DFT results

At the PET-OMat-S (machine-learned potential) level, the (110) facet of V4MnAl (P4/mmm, no. 123) (4.2 Å thick film) shows a specific surface energy of 2.25 J/m2.

At the r2SCAN level, a neutral Ge vacancy (site 2 of 3) in SnGe (P-1) (24-atom cell) shows an average outward displacement of the defect's nearest neighbors of -0.531 Å and a largest host-atom relaxation distance of 2.205 Å.

According to PET-OMAD-S (machine-learned potential), a zinc dopant on an indium site (site 1 of 2) in In2Al4N3P3 (P1, no. 1) (1 out of 4) has a substitutional energy of -1.25 eV.

According to EAM (force field), Pt2Ag3 (R-3m) has a modulus of rigidity (Hill average) of 49.19 GPa, a Hill Young's modulus EH of 133.7 GPa, a c11 of 284.8 GPa, a c12 of 152.2 GPa, a c13 of 106.9 GPa and a c33 of 183.2 GPa.

According to r2SCAN, CaMgLa2 (P4mm, no. 99) has a lattice parameter a of 3.758 Å and a lattice parameter c of 9.993 Å.

According to HSE06, SrHf3N4 (P63/mmc, no. 194) has a density of states within about 0.4 eV of the Fermi energy of 0.211 states/eV per atom.

According to r²SCAN+SOC, the (100) surface of NbWMo2 (Immm) (6.3 Å film) has a density of states within about 0.2 eV of the Fermi energy of 0.930 states/eV per atom.

According to r2SCAN, Na3VBr6 (C2, no. 5) has a lattice parameter a of 7.182 Å, a b-axis length of 12.14 Å, a lattice parameter c of 7.102 Å, a crystal density of 3.428 g/cm^3, an average nearest-neighbor distance of 2.674 Å and a conventional unit-cell parameter β of 110.3 °.

According to MS-B86bl, a neutral barium vacancy defect in Ba2CdSe2F2 (P-4m2, no. 115) (cell size N_atoms = 28) (remark: doubtful: the moment doesn't fit the electron count, so bands are partly filled on this k-mesh) has a net spin magnetisation per cell of 0.666 μ_B and a largest local magnetic moment (spin contribution) of 0.077 μ_B.

According to HSE06, Mg4Zn3CdS8 (P1) has a volume per atom of 21.9 Å3/atom.

At the r2SCAN level, Cu2HgGeS2Se2 (Fmm2, no. 42) shows a lattice parameter a of 7.968 Å, a b-axis length of 8.010 Å and a lattice parameter c of 10.79 Å.

At the PBEsol level, LiMg2InSe4 (Ama2, no. 40) shows a threshold energy for strong absorption (10 per micrometer) of 2.638 eV, a reflectivity R(λ = 589 nm) of 21.82 %, an index of refraction at 589 nm of 2.742, an extinction coefficient k at 589 nm of 0.159, an index of refraction at 193 nm of 2.061 and an extinction coefficient k at 193 nm of 1.760.

At the B1WC level, a substitutional tungsten dopant (site 1 of 2) in Ge (P43212, no. 96) (1 out of 48) shows a calculated widest gap in the density of states around EF of 0.861 eV, a calculated energy gap between occupied and unoccupied states of 0.861 eV, a net spin magnetisation per cell of 2 μ_B and a largest local magnetic moment (spin contribution) of 1.318 μ_B.

At the PET-OMAD-S (machine-learned potential) level, neutral nitrogen in an interstitial position in Y8GeAs3Te3 (R-3m, no. 166) (30-atom supercell, elemental reference states) shows a ΔEf of -2.24 eV.

At the SG4 level, Se substituting for P in Sc6P2Te3S (P-1) (1 in 6) shows a density of states within about 0.4 eV of the Fermi energy of 0.443 states/eV per atom.

At the HSE06 level, the (010) surface of MgHgS2 (Pmc21) (14.0 Å film) shows an EA of 4.39 eV.

According to LDA, a thin film exposing the (110) face of Fe2Ge (thickness ~11 Å, Mn replacing the outermost Fe atoms) has a total magnetic moment per atom of 1.22 μB/atom.

At the r2SCAN level, a phosphorus dopant on a nitrogen site (next to 2 Al, 3 In and 1 Sc) in Sc2In3AlN6 (P2/m, no. 10) (1 out of 12) shows a calculated widest gap in the density of states around EF of 0.577 eV and a calculated energy gap between occupied and unoccupied states of 0.577 eV.

At the PET-OMAD-S (machine-learned potential) level, a tellurium dopant on a phosphorus site in ZnSiPAs (I212121, no. 24) (1 out of 8) shows a substitutional energy of 0.83 eV.

At the PET-OMat-S (machine-learned potential) level, the (010) facet of Cs2SrZn2S4 (C2/m, no. 12) (6.1 Å thick film) shows a specific surface energy of 0.44 J/m2.

At the HSE06 level, an antimony dopant on a phosphorus site in Tl3PO4 (P63, no. 173) (1 out of 4) (remark: doubtful: it includes the strain energy of another functional's geometry) shows a substitutional energy of 5.39 eV.

At the r2SCAN level, a strontium dopant on a rubidium site in Rb2K2CdP2 (R-3m, no. 166) (1 out of 8) shows a lattice parameter a of 5.804 Å, a lattice parameter c of 27.17 Å, a mean dopant–neighbour distance over the 9 closest atoms of 3.527 Å and a ΔV_atom/V_atom of -1.548 %.

At the PBEsol level, the (110) surface of AgInBi (F-43m) (4.8 Å film) (remark: doubtful) shows a density of states within about 0.2 eV of the Fermi energy of 0.553 states/eV per atom.

At the PBEsol level, the (110) surface of YAl (Pm-3m) (7.6 Å film) shows a calculated energy band gap of 0.00 eV.

According to r2SCAN, ZrPdGe (P21/m, no. 11) has a volume per atom of 17.1 Å3/atom.

At the r2SCAN level, a chlorine dopant on a bromine site (5-fold site) in Na2FeBr4 (Cmmm, no. 65) (doped with 12.5% chlorine) (remark: doubtful: the cells may be in different spin or electronic states, so their differences needn't come from the stated change) shows a calculated widest gap in the density of states around EF of 0.926 eV and a calculated energy gap between occupied and unoccupied states of 0.892 eV.

According to r²SCAN+SOC, Ti3Se5 (P-1, no. 2) has a density of states within about 0.4 eV of the Fermi energy of 0.596 states/eV per atom.

At the r²SCAN+D3(BJ)-ATM level, a neutral oxygen vacancy defect in La3GaO (C2/m, no. 12) (cell size N_atoms = 30) shows a density of states within about 0.4 eV of the Fermi energy of 0.897 states/eV per atom.

At the AM05 level, the (0001) facet of VPt3 (P63/mmc, no. 194) (6.7 Å thick film) (remark: doubtful: it includes the strain energy of another functional's geometry) shows a specific surface energy of 2.10 J/m2.

At the r2SCAN level, the (001) facet of BeP2 (P41212, no. 92) (8.5 Å thick film) shows a specific surface energy of 0.82 J/m2.

At the PBEsol level, a neutral oxygen vacancy defect in Ba2SrMgO (P4/mmm, no. 123) (30-atom supercell, elemental reference states) shows a ΔEf of 5.66 eV.

At the PBEsol level, the (001) facet of orthorhombic BaSiO3 (12.4 Å thick film) shows a calculated direct band gap of 4.151 eV.